Relaxed structures from a DFT study of Mn on Hf's site in HfZrO4 (P21)

They can include metastable forms and reference structures, such as a clean host or a free molecule. Learned potentials proposed many of the starting structures, and made any amorphous part.

A periodic cell (Hf15MnO64Zr16, charge +1, net moment 2 μB), relaxed in HSE06 with forces of up to 0.10 eV/Å left:
96
Lattice="-0.0046 0 10.5321 10.0993 0 5.2652 -0.0023 10.1551 5.266" pbc="T T T"
O 2.116 0.574 1.892
Zr 1.177 2.499 2.416
O 2.862 3.232 3.306
O 0.121 1.283 3.769
O 5.208 1.265 3.814
O 0.191 6.403 3.859
O 0.189 3.83 4.04
O 2.825 0.751 4.525
O 7.861 0.775 4.52
O 2.855 5.814 4.549
Hf 3.857 2.535 5.077
Hf 6.241 0.006 5.412
Hf 1.166 5.089 5.428
Mn 1.142 9.908 5.74
O 2.195 3.301 5.955
O 7.241 3.267 5.976
O 2.185 8.37 5.972
O 10.002 1.177 6.326
O 4.86 1.246 6.43
O 4.885 6.328 6.461
O 4.872 3.789 6.693
O 7.23 0.754 7.173
O 2.19 5.808 7.182
O 7.25 5.821 7.17
O 2.186 0.739 7.26
Zr 6.226 2.531 7.723
Zr 1.158 2.579 7.714
Zr 6.267 7.607 7.738
Zr 1.216 7.576 7.801
Zr 8.883 0.007 8.068
Zr 3.879 5.067 8.052
Zr 8.933 5.089 8.059
Zr 3.883 10.128 8.063
O 2.86 3.247 8.64
O 7.894 3.307 8.604
O 2.893 8.321 8.624
O 7.964 8.347 8.626
O 0.006 1.421 8.912
O 5.049 1.258 9.101
O 5.236 6.34 9.1
O 0.182 6.364 9.142
O 5.239 3.814 9.331
O 0.18 3.857 9.322
O 5.245 8.881 9.33
O 0.181 8.897 9.381
O 7.828 0.791 9.775
O 2.853 5.817 9.815
O 7.924 5.849 9.81
O 2.514 0.648 9.954
Hf 8.914 2.555 10.329
Hf 3.891 2.619 10.384
Hf 3.89 7.588 10.366
Hf 8.949 7.652 10.37
Hf 6.206 0.001 10.706
Hf 1.176 5.073 10.709
Hf 6.263 5.085 10.689
Hf 1.184 10.142 10.707
O 7.238 3.287 11.237
O 2.207 3.301 11.252
O 2.248 8.394 11.273
O 7.299 8.405 11.275
O 9.931 1.269 11.63
O 4.778 1.243 11.698
O 4.886 6.339 11.728
O 9.924 6.38 11.756
O 4.871 3.804 11.935
O 9.898 3.833 11.929
O 4.906 8.868 11.95
O 10.015 8.904 12.011
O 7.211 0.762 12.43
O 2.186 5.831 12.449
O 7.239 5.821 12.438
Zr 6.241 2.553 13.006
Zr 1.218 7.628 13.033
Zr 6.261 7.6 13.01
Zr 3.874 10.085 13.248
Zr 8.915 0.034 13.32
Zr 3.857 5.071 13.325
Zr 8.92 5.102 13.337
O 7.874 3.338 13.891
O 2.908 8.321 13.883
O 7.946 8.353 13.885
O 5.219 6.345 14.371
O 5.205 3.81 14.592
O 5.244 8.882 14.597
O 0.223 9.043 14.779
O 7.89 5.863 15.08
Hf 8.947 2.511 15.588
Hf 3.897 7.586 15.623
Hf 8.926 7.616 15.663
Hf 6.246 5.044 15.961
O 7.27 8.408 16.53
O 9.923 6.34 17.016
O 9.911 3.764 17.21
O 4.877 8.862 17.223
O 9.968 8.885 17.285

A periodic cell (Hf15MnO64Zr16, net moment 3 μB), relaxed in HSE06 with forces of up to 0.19 eV/Å left:
96
Lattice="-0.0046 0 10.5321 10.0993 0 5.2652 -0.0023 10.1551 5.266" pbc="T T T"
O 2.136 0.596 1.905
Zr 1.165 2.514 2.411
O 2.861 3.225 3.308
O 0.132 1.282 3.764
O 5.22 1.266 3.843
O 0.192 6.404 3.871
O 0.184 3.83 4.044
O 2.838 0.744 4.516
O 7.861 0.746 4.542
O 2.861 5.804 4.562
Hf 3.854 2.534 5.089
Hf 1.184 -0.001 5.419
Hf 6.22 0.015 5.443
Hf 1.17 5.087 5.436
O 2.186 3.297 5.952
O 7.228 3.26 5.975
O 2.216 8.375 5.971
O 10.035 1.221 6.32
O 4.847 1.266 6.466
O 4.888 6.333 6.469
O 4.865 3.803 6.695
O 2.165 0.73 7.184
O 7.242 0.76 7.178
O 2.185 5.814 7.186
O 7.236 5.805 7.183
Zr 6.214 2.537 7.735
Zr 1.153 2.554 7.716
Zr 6.267 7.602 7.746
Zr 1.203 7.6 7.785
Zr 8.91 0.002 8.032
Zr 3.866 5.062 8.073
Zr 8.923 5.101 8.078
Zr 3.898 10.133 8.067
O 2.857 3.242 8.617
O 7.891 3.303 8.609
O 2.895 8.322 8.618
O 7.976 8.331 8.622
O 5.117 1.245 9.118
O 5.231 6.335 9.111
O 0.178 6.371 9.137
O 5.21 3.788 9.341
O 0.176 3.86 9.331
O 0.187 8.898 9.341
O 5.25 8.879 9.337
O 7.858 0.765 9.78
O 2.846 5.82 9.825
O 7.919 5.844 9.828
O 2.661 0.646 9.915
Hf 8.908 2.549 10.332
Hf 3.82 2.511 10.376
Hf 3.878 7.603 10.378
Hf 8.972 7.682 10.371
Hf 6.221 0.005 10.705
Hf 1.165 5.087 10.713
Hf 6.242 5.068 10.692
O 2.187 3.304 11.247
O 7.235 3.276 11.238
O 2.211 8.37 11.255
O 7.291 8.402 11.273
O 9.926 1.27 11.62
O 4.825 1.249 11.74
O 4.873 6.342 11.731
O 9.92 6.386 11.756
O 4.86 3.796 11.945
O 9.899 3.831 11.937
O 4.875 8.886 11.971
O 10.03 8.921 11.962
O 7.218 0.754 12.437
O 7.221 5.812 12.447
O 2.168 5.819 12.465
Zr 6.228 2.554 13.005
Zr 1.197 7.646 13.027
Zr 6.241 7.617 13.002
Zr 8.913 0.032 13.314
Zr 3.848 5.064 13.322
Zr 8.908 5.097 13.338
Zr 3.797 10.123 13.348
O 7.864 3.342 13.894
O 2.91 8.294 13.876
O 7.948 8.35 13.87
O 10.067 1.432 14.162
O 5.222 6.339 14.37
O 5.198 3.807 14.599
O 5.254 8.87 14.607
O 0.264 9.029 14.705
O 7.896 5.859 15.092
Hf 8.938 2.506 15.591
Hf 3.914 7.586 15.623
Hf 8.926 7.629 15.648
Hf 6.244 5.044 15.961
Mn 1.287 9.965 16.198
O 7.266 8.389 16.53
O 9.908 6.356 17.024
O 9.896 3.79 17.214
O 4.889 8.863 17.227
O 9.944 8.895 17.245

A periodic cell (Hf15MnO64Zr16, charge -1, net moment 4 μB), relaxed in HSE06 with forces of up to 0.18 eV/Å left:
96
Lattice="-0.0046 0 10.5321 10.0993 0 5.2652 -0.0023 10.1551 5.266" pbc="T T T"
O 2.128 0.645 1.849
Zr 1.137 2.525 2.414
O 2.867 3.213 3.302
O 5.211 1.266 3.832
O 0.186 1.29 3.855
O 0.201 6.404 3.874
O 0.18 3.844 4.05
O 2.849 0.726 4.521
O 7.869 0.752 4.554
O 2.894 5.741 4.568
Hf 3.847 2.534 5.08
Hf 1.169 0.019 5.423
Hf 6.216 0.008 5.441
Hf 1.183 5.095 5.45
O 2.165 3.261 5.945
O 7.226 3.261 5.978
O 2.237 8.112 6.008
O 4.832 1.268 6.46
O 4.882 6.329 6.479
O 9.791 1.349 6.555
O 4.864 3.799 6.693
O 2.155 0.721 7.183
O 7.169 0.702 7.213
O 2.137 5.702 7.244
O 7.232 5.808 7.189
Zr 6.222 2.528 7.737
Zr 1.155 2.559 7.735
Zr 1.208 7.616 7.73
Zr 6.257 7.62 7.744
Zr 8.938 0.044 8.023
Zr 3.855 10.15 8.046
Zr 3.867 5.058 8.079
Zr 8.925 5.12 8.084
O 2.872 3.224 8.61
O 7.904 3.296 8.606
O 2.889 8.334 8.621
O 7.976 8.341 8.61
O 0.03 1.407 8.996
O 5.161 1.259 9.116
O 5.238 6.344 9.114
O 0.182 6.379 9.142
O 5.212 3.794 9.345
O 0.18 3.863 9.329
O 0.185 8.916 9.312
O 5.249 8.885 9.32
O 2.765 0.653 9.849
O 7.886 0.766 9.794
O 2.865 5.816 9.838
O 7.923 5.845 9.832
Hf 8.918 2.561 10.346
Hf 3.821 2.5 10.369
Hf 3.879 7.614 10.368
Hf 8.991 7.699 10.37
Hf 6.224 0.006 10.695
Hf 1.161 5.111 10.712
Hf 6.243 5.076 10.693
O 2.173 3.294 11.233
O 7.235 3.276 11.236
O 2.195 8.364 11.243
O 7.272 8.377 11.243
O 4.842 1.255 11.732
O 9.907 1.288 11.688
O 4.871 6.342 11.73
O 9.901 6.381 11.758
O 4.863 3.795 11.948
O 9.897 3.832 11.94
O 4.865 8.881 11.947
O 10.013 8.945 11.912
O 7.223 0.741 12.444
O 2.167 5.821 12.468
O 7.218 5.801 12.453
Zr 6.231 2.546 13.006
Zr 6.246 7.626 12.994
Zr 1.187 7.668 13.015
Zr 8.932 0.045 13.333
Zr 3.85 5.059 13.319
Zr 8.913 5.106 13.343
Zr 3.817 10.139 13.346
O 7.876 3.326 13.887
O 2.916 8.288 13.866
O 7.952 8.333 13.851
O 5.239 6.33 14.367
O 5.21 3.801 14.599
O 5.263 8.88 14.586
O 0.277 9 14.62
O 7.904 5.843 15.102
Hf 8.937 2.526 15.625
Hf 3.905 7.572 15.622
Hf 8.928 7.644 15.623
Hf 6.237 5.05 15.967
Mn 1.317 9.99 16.059
O 7.25 8.374 16.513
O 9.909 6.395 17.026
O 9.921 3.868 17.209
O 4.881 8.876 17.216
O 9.926 8.92 17.211

A periodic cell (Hf15MnO64Zr16, charge -2, net moment 5 μB), relaxed in HSE06 with forces of up to 0.24 eV/Å left:
96
Lattice="-0.0046 0 10.5321 10.0993 0 5.2652 -0.0023 10.1551 5.266" pbc="T T T"
O 2.219 0.78 1.954
Zr 1.18 2.515 2.424
Zr 3.845 0.02 2.778
O 2.876 3.259 3.342
O 5.223 1.279 3.844
O 0.206 1.28 3.866
O 0.192 6.352 3.865
O 0.179 3.82 4.061
O 2.88 0.725 4.582
O 7.877 0.739 4.558
O 2.882 5.77 4.571
Hf 3.862 2.54 5.091
Hf 1.175 0.013 5.422
Hf 1.181 5.074 5.444
O 2.178 3.256 5.96
O 7.242 3.267 5.968
O 2.205 8.172 6.003
O 4.85 1.281 6.478
O 4.863 6.343 6.476
O 9.82 1.329 6.558
O 4.871 3.812 6.685
O 2.151 0.709 7.188
O 7.189 0.694 7.199
O 2.144 5.728 7.227
O 7.217 5.791 7.197
Zr 1.169 2.537 7.747
Zr 6.239 2.539 7.727
Zr 1.176 7.634 7.697
Zr 6.227 7.628 7.737
Zr 8.952 0.022 8.017
Zr 3.845 0.023 8.101
Zr 3.861 5.076 8.075
Zr 8.921 5.094 8.076
O 2.879 3.263 8.596
O 7.927 3.263 8.6
O 2.868 8.35 8.62
O 7.905 8.333 8.612
O 0.066 1.359 9.024
O 5.277 1.279 9.117
O 0.17 6.369 9.128
O 5.226 6.355 9.119
O 0.192 3.842 9.336
O 5.23 3.814 9.332
O 0.183 8.907 9.307
O 5.234 8.889 9.321
O 7.926 0.734 9.814
O 2.918 0.775 9.778
O 2.859 5.827 9.832
O 7.913 5.814 9.828
Hf 3.846 2.509 10.354
Hf 8.93 2.538 10.356
Hf 3.864 7.632 10.365
Hf 8.958 7.659 10.366
Hf 6.237 0.011 10.69
Hf 1.167 5.111 10.715
Hf 6.231 5.079 10.703
Hf 6.212 10.152 10.706
O 2.206 3.326 11.239
O 7.247 3.276 11.232
O 2.171 8.349 11.241
O 7.223 8.342 11.229
O 4.886 1.28 11.73
O 9.915 1.277 11.707
O 4.857 6.35 11.732
O 9.901 6.327 11.737
O 4.854 8.887 11.94
O 4.89 3.816 11.967
O 9.913 3.805 11.954
O 9.861 8.836 11.965
O 7.228 0.728 12.447
O 2.163 5.819 12.472
O 7.218 5.799 12.46
Zr 6.24 2.544 13.004
Zr 6.227 7.632 12.992
Zr 1.156 7.667 13.021
Zr 8.931 0.011 13.34
Zr 3.851 5.074 13.325
Zr 8.916 5.088 13.338
O 7.906 3.294 13.879
O 2.887 8.322 13.871
O 7.906 8.331 13.88
O 5.229 6.345 14.374
O 0.161 8.888 14.528
O 5.23 3.811 14.601
O 5.239 8.895 14.585
O 7.906 5.821 15.101
Hf 8.952 2.509 15.636
Hf 3.864 7.605 15.627
Hf 8.917 7.641 15.612
Hf 6.23 5.068 15.969
Mn 1.263 10.083 15.957
O 7.229 8.349 16.508
O 9.896 6.383 17.022
O 9.929 3.853 17.206
O 4.862 8.894 17.207
O 9.898 8.909 17.178

A periodic cell (Hf15MnO64Zr16, charge -3, net moment 4 μB), relaxed in HSE06 with forces of up to 0.19 eV/Å left:
96
Lattice="-0.0046 0 10.5321 10.0993 0 5.2652 -0.0023 10.1551 5.266" pbc="T T T"
O 2.345 0.961 1.898
Zr 1.192 2.562 2.419
O 2.872 3.295 3.363
O 5.216 1.271 3.835
O 0.239 1.295 3.854
O 0.192 6.357 3.872
O 0.176 3.835 4.066
O 2.877 0.723 4.577
O 7.879 0.738 4.559
O 2.888 5.77 4.569
Hf 3.867 2.539 5.09
Hf 1.17 0.009 5.413
Hf 1.192 5.086 5.459
O 2.18 3.248 5.958
O 7.245 3.263 5.968
O 2.205 8.163 5.956
O 4.852 1.276 6.472
O 9.872 1.326 6.541
O 4.867 6.338 6.477
O 4.875 3.803 6.694
O 2.146 0.701 7.186
O 7.21 0.699 7.187
O 2.171 5.717 7.213
O 7.214 5.786 7.2
Zr 1.169 2.537 7.741
Zr 6.242 2.521 7.732
Zr 6.215 7.626 7.74
Zr 1.149 7.694 7.686
Zr 9.002 0.014 8.014
Zr 3.835 0.014 8.106
Zr 3.854 5.065 8.085
Zr 8.919 5.101 8.082
Zr 3.83 10.15 8.053
O 2.881 3.241 8.598
O 7.93 3.259 8.595
O 2.914 8.342 8.636
O 7.9 8.325 8.605
O 0.044 1.379 9.002
O 5.264 1.267 9.105
O 5.231 6.342 9.123
O 0.151 6.38 9.156
O 0.199 3.85 9.336
O 0.139 8.907 9.339
O 5.257 8.884 9.317
O 5.221 3.792 9.356
O 7.931 0.748 9.803
O 2.893 0.758 9.782
O 2.857 5.834 9.832
O 7.902 5.792 9.826
Hf 3.814 2.476 10.382
Hf 8.938 2.541 10.351
Hf 3.866 7.634 10.363
Hf 8.944 7.645 10.353
Hf 6.252 0.007 10.677
Hf 1.155 5.147 10.71
Hf 6.22 5.065 10.71
Hf 6.218 10.147 10.712
O 7.258 3.274 11.235
O 2.206 3.389 11.227
O 2.162 8.345 11.236
O 7.178 8.313 11.211
O 4.933 1.275 11.708
O 9.921 1.276 11.691
O 4.85 6.338 11.734
O 9.893 6.311 11.737
O 9.722 8.805 11.896
O 4.844 8.89 11.938
O 4.896 3.805 11.99
O 9.916 3.801 11.958
O 7.244 0.721 12.443
O 2.156 5.827 12.479
O 7.219 5.793 12.463
Zr 6.249 2.532 13.004
Zr 6.224 7.63 12.987
Zr 1.15 7.676 13.027
Zr 8.939 0.004 13.339
Zr 3.849 5.079 13.326
Zr 8.926 5.096 13.341
O 7.909 3.297 13.883
O 2.896 8.311 13.855
O 7.887 8.33 13.888
O 5.232 6.337 14.374
O 0.16 8.893 14.516
O 5.236 3.801 14.609
O 5.24 8.893 14.581
O 7.899 5.815 15.105
Hf 8.957 2.51 15.633
Hf 3.87 7.599 15.623
Hf 8.902 7.635 15.621
Hf 6.229 5.061 15.971
Mn 1.268 10.035 16.113
O 7.218 8.348 16.513
O 9.881 6.392 17.044
O 9.917 3.863 17.197
O 4.857 8.893 17.202
O 9.894 8.914 17.178

A periodic cell (Hf15MnO64Zr16, charge +3), relaxed in DD-RSH-CAM with forces of up to 0.20 eV/Å left:
96
Lattice="-0.0046 0 10.5321 10.0993 0 5.2652 -0.0023 10.1551 5.266" pbc="T T T"
O 0.116 1.037 0.855
O 2.056 0.555 1.992
Zr 1.223 2.507 2.473
O 2.864 3.277 3.338
O 5.196 1.261 3.808
O 0.184 6.502 3.866
O 0.202 3.866 4.036
O 2.778 0.807 4.514
O 7.884 0.762 4.511
Hf 3.872 2.528 5.096
Hf 1.188 5.101 5.43
O 7.255 3.265 5.99
O 2.253 3.385 5.989
O 2.15 8.605 6.035
O 4.9 1.226 6.412
O 4.941 6.319 6.44
O 4.905 3.774 6.709
O 7.289 0.769 7.137
O 7.331 5.891 7.135
O 2.269 5.971 7.103
O 2.228 0.771 7.245
Zr 6.26 2.515 7.725
Zr 1.169 2.558 7.678
Zr 6.297 7.606 7.75
Zr 1.163 7.606 7.856
Zr 3.867 5.065 8.016
Zr 8.958 5.081 8.053
Zr 3.868 10.111 8.08
O 7.871 3.377 8.615
O 2.829 3.294 8.657
O 2.847 8.367 8.675
O 7.988 8.393 8.702
O 10.08 1.324 8.89
O 4.936 1.248 9.086
O 0.167 6.348 9.122
O 5.232 6.332 9.065
O 0.166 3.834 9.292
O 5.254 3.817 9.32
O 5.245 8.875 9.317
O 0.116 8.881 9.502
O 7.72 0.842 9.757
O 2.847 5.812 9.773
O 7.927 5.869 9.801
O 2.225 0.618 10.03
Hf 8.905 2.546 10.293
Hf 3.924 7.548 10.331
Hf 3.938 2.663 10.372
Hf 8.897 7.605 10.46
Hf 1.204 4.99 10.657
Hf 6.287 5.065 10.673
Hf 6.254 10.147 10.665
Hf 1.232 10.071 10.757
O 2.214 3.221 11.249
O 7.252 3.303 11.258
O 2.337 8.388 11.319
O 7.283 8.403 11.32
O 9.95 1.222 11.524
O 4.75 1.243 11.69
O 4.912 6.319 11.72
O 9.95 6.34 11.76
O 4.879 3.802 11.93
O 9.919 3.808 11.917
O 4.929 8.843 11.935
O 9.928 8.834 12.131
O 7.176 0.797 12.41
O 2.242 5.758 12.383
O 7.271 5.843 12.418
Zr 6.216 2.553 12.997
Zr 1.334 7.48 12.972
Zr 6.258 7.569 13.009
Zr 8.829 0.031 13.218
Zr 3.903 10.044 13.172
Zr 3.896 5.053 13.333
Zr 8.93 5.08 13.311
Zr 8.811 10.054 13.408
O 7.843 3.347 13.91
O 9.999 1.435 14.035
O 7.871 8.322 13.992
O 2.836 8.411 13.969
O 5.2 6.353 14.379
O 5.2 3.814 14.597
O 5.223 8.87 14.59
O 2.807 5.905 15.005
O 7.891 5.836 15.064
O 0.241 9.212 15.066
Hf 8.904 2.521 15.502
Hf 3.931 7.565 15.618
Hf 8.892 7.537 15.719
Hf 6.269 5.02 15.973
Hf 6.158 10.15 15.969
Mn 1.204 10.006 16.146
O 7.324 8.488 16.614
O 9.986 6.26 16.989
O 9.918 3.662 17.199
O 4.859 8.841 17.222
O 10.07 8.841 17.445

A periodic cell (Hf15MnO64Zr16, charge +3, net moment 2 μB), relaxed in DD-RSH-CAM with forces of up to 0.37 eV/Å left:
96
Lattice="-0.0046 0 10.5321 10.0993 0 5.2652 -0.0023 10.1551 5.266" pbc="T T T"
O 2.119 0.587 1.859
Zr 1.199 2.507 2.446
O 2.858 3.244 3.324
O 0.093 1.276 3.729
O 0.19 6.43 3.847
O 5.266 1.249 3.874
O 0.193 3.835 4.041
O 2.83 0.771 4.505
O 7.82 0.775 4.539
Hf 3.86 2.541 5.097
Hf 1.184 5.089 5.423
Mn 1.035 10.002 5.763
O 2.234 8.451 5.921
O 2.223 3.338 5.98
O 7.269 3.263 6.006
O 9.959 1.173 6.273
O 4.939 6.3 6.429
O 4.815 1.24 6.479
O 4.904 3.767 6.701
O 7.225 0.749 7.148
O 2.22 5.861 7.145
O 7.301 5.856 7.141
O 2.178 0.741 7.254
Zr 1.156 2.558 7.701
Zr 6.284 7.588 7.739
Zr 6.239 2.517 7.752
Zr 1.165 7.52 7.874
Zr 3.871 5.038 8.021
Zr 8.94 5.093 8.066
Zr 3.884 10.139 8.077
O 2.837 3.262 8.648
O 7.883 3.331 8.626
O 2.842 8.366 8.563
O 7.96 8.37 8.634
O 5.04 1.241 9.13
O 0.144 6.341 9.132
O 5.214 6.322 9.056
O 5.224 3.801 9.332
O 0.184 3.871 9.311
O 5.199 8.866 9.334
O 0.137 8.874 9.439
O 7.799 0.805 9.778
O 2.815 5.847 9.752
O 7.911 5.868 9.785
O 2.493 0.73 9.92
Hf 8.921 2.553 10.326
Hf 3.877 7.544 10.334
Hf 3.882 2.609 10.381
Hf 8.919 7.639 10.369
Hf 6.198 -0.001 10.725
Hf 1.199 5.053 10.701
Hf 6.268 5.064 10.663
Hf 1.21 10.113 10.699
Hf 6.097 10.114 10.756
O 2.21 3.305 11.271
O 7.256 3.295 11.265
O 2.278 8.386 11.262
O 7.302 8.442 11.285
O 9.948 1.239 11.596
O 4.807 1.25 11.74
O 4.907 6.336 11.686
O 9.947 6.394 11.747
O 4.876 3.801 11.929
O 9.912 3.823 11.929
O 4.89 8.864 11.973
O 10.059 8.931 12.077
O 2.236 5.831 12.406
O 7.258 5.84 12.406
O 7.241 0.772 12.495
Zr 6.231 2.559 12.996
Zr 1.283 7.556 12.998
Zr 6.278 7.591 12.986
Zr 3.878 5.047 13.312
Zr 8.898 5.081 13.303
Zr 3.844 10.091 13.284
Zr 8.835 10.13 13.38
O 7.853 3.333 13.93
O 2.885 8.34 13.939
O 7.932 8.335 13.906
O 10.027 1.448 14.147
O 5.232 6.334 14.331
O 5.194 3.806 14.591
O 5.276 8.874 14.593
O 0.162 9.109 14.89
O 2.843 5.848 15.042
O 7.89 5.839 15.061
Hf 8.985 2.618 15.589
Hf 4.021 7.528 15.573
Hf 8.9 7.572 15.689
Hf 6.279 5.001 15.966
O 7.284 8.44 16.559
O 9.96 6.312 17.002
O 9.925 3.752 17.21
O 4.849 8.843 17.209
O 10.024 8.851 17.326
Zr 8.964 10.147 18.51

A periodic cell (Hf15MnO64Zr16, charge +2, net moment 1 μB), relaxed in DD-RSH-CAM with forces of up to 0.13 eV/Å left:
96
Lattice="-0.0046 0 10.5321 10.0993 0 5.2652 -0.0023 10.1551 5.266" pbc="T T T"
O 2.114 0.581 1.902
Zr 1.108 2.442 2.495
O 2.818 3.259 3.212
O 0.073 1.259 3.767
O 5.183 1.26 3.777
O 0.176 6.39 3.843
O 0.164 3.811 4.08
O 2.788 0.786 4.501
O 7.846 0.801 4.506
O 2.831 5.832 4.516
Hf 3.86 2.511 5.067
Hf 1.169 5.081 5.43
Mn 1.139 9.907 5.757
O 2.226 3.323 5.959
O 7.266 3.296 5.985
O 2.2 8.386 5.996
O 10.026 1.196 6.31
O 4.883 1.242 6.386
O 4.896 6.318 6.452
O 4.88 3.78 6.698
O 7.249 0.771 7.15
O 2.213 5.83 7.167
O 7.265 5.833 7.161
O 2.216 0.761 7.25
Zr 6.257 2.532 7.69
Zr 1.164 2.559 7.703
Zr 1.224 7.571 7.803
Zr 6.271 7.59 7.757
Zr 3.877 5.063 8.039
Zr 8.923 5.073 8.064
Zr 3.87 10.111 8.054
O 7.903 3.308 8.605
O 2.838 3.253 8.708
O 2.866 8.349 8.651
O 7.937 8.377 8.658
O 5.052 1.256 9.05
O 5.21 6.331 9.09
O 0.166 6.361 9.136
O 5.281 3.814 9.302
O 5.225 8.872 9.346
O 0.191 3.851 9.362
O 0.155 8.887 9.412
O 7.806 0.796 9.766
O 2.824 5.841 9.787
O 7.906 5.865 9.794
O 2.507 0.673 9.979
Hf 4.026 2.574 10.308
Hf 8.892 2.534 10.352
Hf 3.882 7.577 10.366
Hf 8.947 7.646 10.377
Hf 6.271 5.091 10.687
Hf 1.124 5.162 10.677
Hf 1.191 10.116 10.72
Hf 6.252 10.14 10.664
O 2.264 3.294 11.259
O 7.238 3.311 11.251
O 2.267 8.403 11.301
O 7.321 8.42 11.306
O 9.961 1.266 11.618
O 4.82 1.218 11.667
O 4.896 6.332 11.724
O 9.939 6.377 11.75
O 4.847 3.787 11.908
O 9.917 3.828 11.961
O 4.921 8.857 11.961
O 10.031 8.908 12.043
O 7.244 0.791 12.417
O 2.198 5.82 12.406
O 7.254 5.838 12.427
Zr 6.246 2.537 13.004
Zr 1.224 7.61 13.047
Zr 6.256 7.588 13.016
Zr 3.876 10.056 13.226
Zr 8.912 0.025 13.326
Zr 3.862 5.083 13.321
Zr 8.908 5.086 13.334
Zr 8.845 10.127 13.34
O 7.858 3.358 13.898
O 2.895 8.332 13.895
O 7.907 8.373 13.92
O 10.091 1.434 14.156
O 5.21 6.345 14.363
O 5.172 3.807 14.588
O 5.221 8.881 14.615
O 0.204 9.045 14.811
O 7.878 5.876 15.068
Hf 8.945 2.504 15.584
Hf 3.887 7.577 15.633
Hf 8.903 7.616 15.672
Hf 6.244 5.043 15.956
Hf 6.226 10.116 15.984
O 7.283 8.417 16.568
O 9.918 6.356 17.008
O 9.973 3.772 17.228
O 4.889 8.844 17.248
O 9.99 8.883 17.326

A periodic cell (Hf15MnO64Zr16, charge +1, net moment 2 μB), relaxed in DD-RSH-CAM with forces of up to 0.15 eV/Å left:
96
Lattice="-0.0046 0 10.5321 10.0993 0 5.2652 -0.0023 10.1551 5.266" pbc="T T T"
O 2.127 0.594 1.885
Zr 1.18 2.485 2.416
O 2.841 3.252 3.32
O 0.096 1.282 3.745
O 5.19 1.258 3.79
O 0.173 6.399 3.837
O 0.168 3.827 4.061
O 2.807 0.767 4.513
O 7.842 0.796 4.503
O 2.836 5.832 4.527
Hf 3.852 2.52 5.077
Hf 1.171 5.079 5.424
Mn 1.129 9.901 5.761
O 2.215 3.323 5.971
O 7.261 3.286 5.991
O 2.2 8.385 5.988
O 10.006 1.178 6.312
O 4.881 1.238 6.407
O 4.901 6.321 6.438
O 4.891 3.782 6.714
O 2.207 0.761 7.248
O 7.249 0.774 7.157
O 2.214 5.829 7.165
O 7.274 5.844 7.152
Zr 6.232 2.519 7.724
Zr 1.163 2.568 7.711
Zr 6.272 7.594 7.741
Zr 1.224 7.558 7.805
Zr 3.875 5.053 8.045
Zr 8.929 5.078 8.055
Zr 3.875 10.115 8.057
O 7.871 3.332 8.62
O 2.871 8.342 8.643
O 7.941 8.371 8.645
O 2.843 3.264 8.655
O 5.029 1.259 9.075
O 5.218 6.332 9.075
O 0.164 6.356 9.119
O 5.224 3.812 9.349
O 0.162 3.851 9.338
O 5.228 8.874 9.348
O 0.162 8.891 9.406
O 7.803 0.812 9.76
O 2.833 5.835 9.794
O 7.905 5.871 9.791
O 2.509 0.652 9.957
Hf 8.906 2.544 10.329
Hf 3.895 2.611 10.385
Hf 3.887 7.573 10.364
Hf 8.943 7.64 10.373
Hf 1.182 5.057 10.703
Hf 6.272 5.074 10.685
Hf 1.193 10.126 10.71
Hf 6.248 10.147 10.674
O 2.227 3.312 11.266
O 7.258 3.307 11.255
O 2.274 8.412 11.291
O 7.321 8.424 11.296
O 9.95 1.266 11.611
O 4.797 1.234 11.678
O 4.905 6.33 11.705
O 9.942 6.374 11.737
O 9.917 3.828 11.949
O 4.886 3.792 11.951
O 4.926 8.859 11.967
O 10.03 8.901 12.045
O 7.234 0.781 12.414
O 2.211 5.848 12.427
O 7.261 5.843 12.421
Zr 6.247 2.537 13.01
Zr 1.231 7.609 13.034
Zr 6.265 7.585 13.014
Zr 3.874 10.07 13.239
Zr 8.912 0.023 13.32
Zr 3.851 5.053 13.32
Zr 8.916 5.087 13.333
Zr 8.867 10.15 13.338
O 7.853 3.357 13.906
O 2.892 8.341 13.893
O 7.92 8.374 13.907
O 10.089 1.424 14.157
O 5.198 6.339 14.345
O 5.189 3.803 14.609
O 5.228 8.875 14.614
O 0.206 9.042 14.812
O 7.87 5.88 15.061
Hf 8.944 2.5 15.59
Hf 3.886 7.576 15.621
Hf 8.918 7.601 15.667
Hf 6.252 5.032 15.958
Hf 6.207 10.139 15.973
O 7.29 8.426 16.55
O 9.942 6.331 16.996
O 9.93 3.76 17.23
O 4.895 8.853 17.246
O 9.989 8.879 17.314
